First-principles data

crystal, symmetry, system, functional, remark, result
RhSi, "Pnma, No. 62", argon trapped by the silicon vacancy, PBEsol on rescaled r2SCAN geometries, "not checked against measurements; the small cell strains the interstitial, raising its energy", log10 of the vacancies per host atom needed to trap half of the Ar (100 °C) -63.8; log10 of the vacancies per host atom needed to trap half of the Ar (400 °C) -35.5; log10 of the vacancies per host atom needed to trap half of the Ar (800 °C) -22.4
amorphous In-Zn-O with In:Zn = 1:1, -, "Zn atom (neighbours O at 1.98, 1.99 and 2.08 Å; H at 1.62 Å; nearest metal Zn at 2.73 Å; 1.62 Å from the defect) at an O vacancy holding two H (charge 0; as two H on metals; the missing O was bonded to 2 In and 2 Zn; nearest metals Zn at 2.0 Å, In at 2.1 Å, Zn at 2.5 Å, In at 2.7 Å and In at 3.4 Å)", r2SCAN ΔSCF, not checked against measurements; a learned potential made the glass; the structure isn't a minimum in HSE06, core-level Zn 2p binding-energy shift (relative to its element's mean in the defect-free film) 0.14 eV
"RuO₄ on NH₂/H-terminated Si(100)-(2×1), one of each per dimer, with the NH₂ groups all on one side of the dimer row", -, "coverage 0.85 per nm², reacted: split into RuO (on Si) and 3 × O (on Si), 3 Ru-O bonds opened", RPBE-D3//r2SCAN+rVV10, not checked against measurements; other products may be lower, reactive adsorption energy from the gas (negative if exothermic) -6.21 eV
buckled-dimer Si₀.₅Ge₀.₅(100)p(2×2) surface without adsorbates, -, "Cl atom (in Cl3Ti; bonded to Ti) of reacted TiCl4 (split into Cl3Ti (on Ge and Si) and Cl (on Si)), 0.82 nm⁻² coverage", PBEsol ΔSCF on r2SCAN+rVV10 geometries, "not checked against measurements; one random arrangement of the alloy; other products may be lower; less sure, as electrons probably drifted into a level that the hole pulls down", core-level Cl 2p3/2 binding-energy shift (relative to Cl bonded to Ti in gaseous TiCl4) -2.58 eV
Mo, "Im3̄m, No. 229", "ordered alloy formed by replacing 1 out of every 16 Mo atoms with Be, Mo₁₅Be cell in Pm-3m, no net charge, uniaxial-stress tension in [100], other stress components zero", r2SCAN, -, volume change (at 13.8% tensile strain) 4.8 %; volume change (at 15% tensile strain) 4.7 %
"HfO₂(1̄11) (monoclinic, chlorinated surface, 9.2 Cl/nm²)", -, "ligand transfer Cl* + Si(CH3)3(NMe2) → NMe2* + SiCl(CH3)3, which hands NMe2 to a top Hf atom (originally bonded to 4 O and 3 Cl), 1.31 nm^2 surface supercell", ωB97M-V//r2SCAN+rVV10, not checked against measurements; includes the strain of a crowded layer, "reaction energy (from the separated reactants to the separated products, in the surface's lowest form found) 0.93 eV"
Ni2Si, Pnma, "Cl trapped at a vacancy of Si, Cl next to 9 Ni, including the vacancy's formation, Cl taken from HCl with release of H2, removed Si referred to the pure element", r2SCAN, not checked against measurements, solution energy (without zero-point energy) 4.72 eV; solution energy (with zero-point energy) 4.71 eV
amorphous InGaZnO4 of low density (5.53 g/cm³), -, "mean spectrum of 8 random O atoms, defect-free, quenched sample 6, 1 eV broadening, energy scale calibrated to ZnO's measured peak", LAK with a full core hole on r2SCAN geometries, not checked against measurements; a learned potential made the glass, peak cross-section of the O K-edge absorption (the only peak) 0.96 Mb
TiTaN2, I41/amd, "Bi migration by the vacancy mechanism, an ordered alloy, on N's site, paired with a vacancy of N", PBEsol on r2SCAN geometries, the same calculation in r2SCAN missed its lab check; diffusion in real samples may be far faster, activation energy of diffusion with equilibrium vacancies (against N2) 4.17 eV
"AcBbA BcCaB configuration of double-layer In₂S₃ (α-In₂Se₃ structure type, inner cations tetrahedral, outer cations octahedral)", -, "εxx = εyy = +4%, atomic planes listed from the bottom, A/B/C for anions and a/b/c for cations", r2SCAN+rVV10, not checked against measurements, valence band maximum relative to the vacuum above (at K) -7.355 eV; share of the valence band maximum on layer 1 from the bottom 100 %; share of the valence band maximum on layer 2 from the bottom 0.00 %; conduction band minimum relative to the vacuum above (at Γ) -6.298 eV; share of the conduction band minimum on layer 1 from the bottom 42 %; share of the conduction band minimum on layer 2 from the bottom 58 %
N₂ on pristine cubic (bixbyite) In₂O₃(111), -, molecularly adsorbed at 0.56 per nm², RPBE-D3//r2SCAN+rVV10, -, adsorption energy (negative if bound) -0.18 eV
Bi at the Cu(001)/TiN(001) coincidence interface, -, "minimum-energy site, areal solute density 1/0.83 nm⁻², commensurate 13:9 surface cells, θ = 33.7°, ε(TiN) = 1.5%, 1.5%", r2SCAN, "an idealized interface, with no sites tried inside the TiN", shortest Bi-Cu distance from the solute 2.67 Å; Bader charge of the Bi solute 0.18 e; Voronoi volume of the Bi solute 15.7 Å³
3C-SiC, -, "Si-site Co (CoSi), 3C polytype, charge -1, spin 2, about D2d symmetry, nucleus: Si with 4 C at 1.85 to 1.89 Å, 3.08 Å from the atom with the most spin, mean of 8 alike", DD-PBE0 on HSE06 geometries, -, net spin on the atom (in its Voronoi cell) 0.017 electrons
α-Al₂O₃, -, "O-site N neighboring Al-site Si (NO–SiAl), ground-state structure at each charge state q", DD-r2SCAN, not checked against measurements, transition level above valence band (+1/0) 3.42 eV; pressure coefficient of the transition level's height above the valence band (+1/0) -3 meV/GPa; pressure coefficient of the transition level's depth below the conduction band (+1/0) 54 meV/GPa
pristine NiO(100) surface, -, "etch step *Ni + *OH + HF(g) → *Ni-F + H2O(g) (HF turning OH into H2O; once the site has reacted with 1 HF), 1.38 nm^2 surface supercell", r2SCAN+rVV10, not checked against measurements; no Hubbard U; other bonds change too, "reaction energy (from the separated reactants to the separated products, at the best site found) 0.17 eV"
bare Al(111) surface, -, "Si atom (in Cl5Si2; bonded to 3 Cl and Si) of reacted Si2Cl6 (split into Cl5Si2 (on Al) and Cl (on Al)), 0.91 nm⁻² coverage", r2SCAN on r2SCAN+rVV10 geometries, "other products may be lower; a charge-transfer final state, so the main line may lie higher", "Bader charge of Si (with the core hole, counting its charge) 1.31 e; adsorbate's gain of Bader electrons with the core hole (which overstates the charge transfer) 0.64"
W diffusing along the (202̄1)[12̄10] STGB of hcp Ru, -, -, RPBE, the same calculation in r2SCAN missed its lab check, "activation energy including any defect formation (along [1-210]) 2.95 eV; activation energy including any defect formation (along [10-1-4]) 4.10 eV; activation energy in the easiest direction minus the bulk's -1.96 eV; activation energy in the easiest direction minus the bulk's, plus the segregation energy -2.14 eV"
"O adsorbed on clean ZrN(100), coverage 2.4 nm⁻²", -, 0.84 nm^2 surface supercell, r2SCAN+rVV10, "a rebuilt layer, which a real surface needn't reach; from a provisional projection", mean ICOHP of the intact back bonds to N before the modification (surface Zr bonded to 1 O of the added atoms) -3.69 eV; mean ICOHP of the intact back bonds to N after the modification (surface Zr bonded to 1 O of the added atoms) -3.21 eV
amorphous InGaZnO_x (In/Ga/Zn molar ratio 1/3/2), -, "Ga atom (bonded to 4 O; 3.82 Å from the defect) at an O vacancy with one H 3.6 Å away (charge -1; as H on metal; the missing O was bonded to 1 Ga and 3 Zn; the metals nearest to the vacant site are Zn at 1.2 Å, Ga at 1.6 Å, Zn at 2.4 Å, Ga at 3.0 Å and Ga at 3.5 Å)", r2SCAN, "not checked against measurements; a learned potential made the glass; metals trap two of the electrons, and in HSE06 such forms are almost never as stable as charge +1; without the cell's charged background, about 0.2 eV higher per unit of positive charge; with the core hole its sign may differ", initial-state Ga 1s binding-energy shift (relative to its element's mean in the defect-free film) -0.15 eV; initial-state Ga 1s binding-energy shift (relative to the same atom without the defect) 0.00 eV
gaseous AlCl3(PMe3), -, name: trichloro(trimethylphosphine)aluminium, G0W0@ωB97X-D3(BJ)//ωB97X-D3(BJ), not checked against measurements, "binding energy of occupied level 2 (counted from the highest, with levels of like energy grouped) 10.9 eV; binding energy of occupied level 3 (counted from the highest, with levels of like energy grouped) 11.3 eV; binding energy of occupied level 4 (counted from the highest, with levels of like energy grouped) 11.6 eV; binding energy of occupied level 5 (counted from the highest, with levels of like energy grouped) 12.4 eV; binding energy of occupied level 6 (counted from the highest, with levels of like energy grouped) 12.8 eV; binding energy of occupied level 7 (counted from the highest, with levels of like energy grouped) 13.3 eV"
otherwise H-terminated diamond (111) surface, -, "reaction NH3(g) → NH2* + H* (dissociative adsorption) at two neighbouring top atoms (bare C and bare C), periodic surface cell, 0.88 nm²", RPBE//r2SCAN+rVV10, r2SCAN+rVV10 missed its lab check on barriers; a spin crossing wasn't calculated; a structure isn't fully relaxed; its electronic state is in doubt, transition-state energy (relative to the separated reactants) 0.62 eV
an intermediate of the gas-phase ligand exchange YCp3 + AlCl3 → YCp2Cl + AlCpCl2, -, "singlet, with both the old and the new bonds", ωB97X-D3(BJ), -, entropy at 298 K and 1 bar relative to the separated reactants -166.5 J/(mol K); total Hirshfeld charge on the first reactant's atoms 0.21 e
pristine Rh(111), -, "band of the rock of CH3 bonded to N (the 2nd highest in wavenumber of 3 such; one mode per cell) at the reacting site after the step SiMe3(NMe2) → SiMe3* + NMe2*, supercell cross-section 1.0 nm²", r2SCAN+rVV10, not checked against measurements; the product may have lower forms, "infrared intensity (per cell, field normal to the surface) 0.0 km/mol"
a-Si₃N₄ with coverages of 4.3 nm⁻² for F and 4.3 nm⁻² for NH, -, "etch step (*N)2(*NH)SiF + F2(g) → (*N)2SiF2···*NHF (F2 adding across the Si-N back bond (to *NH)), at the Si initially bonded to F (1.59 Å) and three N (1.69, 1.80 and 1.84 Å), 1.16 nm² cell", HSE06-D3(BJ)//r2SCAN+rVV10, "not checked against measurements; its edge-sharing tetrahedra may be unusually reactive; one patch of a glass that a learned potential made; one site of one small amorphous model; other bonds change too; the surface is metastable, as it has a lower form", reaction energy (from the separated reactants to the product) -4.85 eV
amorphous InGaZnO_x (In/Ga/Zn molar ratio 3/1/1), -, "In atom (bonded to 4 O; 3.18 Å from the defect) at interstitial H (charge +1; as a hydroxyl; nearest metals In at 2.6 Å, Ga at 2.7 Å, In at 2.7 Å, In at 2.9 Å and In at 3.0 Å)", LAK on r2SCAN geometries, "such values missed their lab check, which had only other elements; a learned potential made the glass; the sign means little, as η is near 1", quadrupole coupling C_Q of ¹¹⁵In -293 MHz
gaseous Ni(N(CH3)2)(tmeda)Cl, -, tmeda: tetramethylethylenediamine, ωB97X-D3(BJ), -, dipole moment 7.44 D
ordinary Si-O bond near the interface of SiO₂ with Si(001), -, "0.7 Å into the amorphous SiO2 from interface 1, total charge 0, reaction: among the atoms of Si-O + HF, a step that breaks F-H and forms Si-F and O-H", HISS, one path at one site in one model; a more direct path may be much lower; not checked against measurements, energy of the transition state relative to the neutral site alone and HF in the gas 1.12 eV
protolysis reaction WF₆(g) + CH₃C(O)OH(g) → W(CH₃C(O)O)F₅(g) + HF(g), -, -, transition-state theory with Eckart tunneling on PW6B95-D3(BJ)//ωB97X-D3(BJ) (ωB97X-V for some structures), the same calculation in ωB97M-V missed its lab check on rates, "log10 of the rate constant in cm³ molecule⁻¹ s⁻¹ (100 °C, high-pressure limit) -21.2; log10 of the rate constant in cm³ molecule⁻¹ s⁻¹ (200 °C, high-pressure limit) -19.8; log10 of the rate constant in cm³ molecule⁻¹ s⁻¹ (300 °C, high-pressure limit) -18.8; log10 of the rate constant in cm³ molecule⁻¹ s⁻¹ (400 °C, high-pressure limit) -18.1"
4-layer GaS slab stacked AbbA BccB AbbA BaaB from bottom to top, -, "site letters run upward through the stack, cations lowercase and anions uppercase", LDA, not checked against measurements, theoretical band gap 1.61 eV
NbP, "I4₁md, No. 109", "unsupported (112) film with a thickness of 0.66 nm, made, 6 atomic planes, asymmetric terminations, Nb-terminated upper surface with an ordered array of 3.4 Cl adatoms per nm², 300 K, current parallel to [11̄0]", r2SCAN, "not checked against measurements; magnetic here, unlike the bulk, perhaps spuriously; functionals differ widely on its moments", ballistic conductance per width 2.15 G₀/nm; ballistic conductance per cross-sectional area 0.254 ×10¹⁵ S/m²; ratio to the bulk's ballistic conductance per area 3.85; ratio to the bulk's conductivity (at the same constant relaxation time) 1.46; share of the ballistic conductance in the majority spin channel 81 %; ratio to the clean film's ballistic conductance (along the same crystal direction) 1.78
ligand redistribution PtHCl(CO)₂(g) + SiH₄(g) → PtH₂(CO)₂(g) + SiH₃Cl(g), -, -, ωB97X-D3(BJ), -, Pt-H distance (new bond in the first product) 1.60 Å; Pt-H Mayer bond order (new bond in the first product) 0.85; Hirshfeld charge on the Pt in the first product 0.11 e; Si-Cl distance (new bond in the second product) 2.05 Å; Si-Cl Mayer bond order (new bond in the second product) 1.13; Hirshfeld charge on the Si in the second product 0.34 e
amorphous InGaZnO_x (In/Ga/Zn molar ratio 10/1/1), -, "O atom (neighbours Ga at 1.89 Å (which has 4 O), In at 2.19 Å (5 O), In at 2.20 Å (5 O), In at 2.51 Å (6 O)), quenched sample no. 5, free of defects", r2SCAN ΔSCF, not checked against measurements; a learned potential made the glass, core-level O 1s binding-energy shift (relative to its element's mean in the defect-free film) 0.29 eV